Calculated properties

Calculations on interstitial He in Al7O9N (space group C2/m) with r2SCAN yield an interstitial helium binding energy of -0.60 eV, a change in cell volume induced by one extra helium atom of 1.1 Å³ and a M_tot(host cell + one He atom) − M_tot(host cell) of 0.00 μB.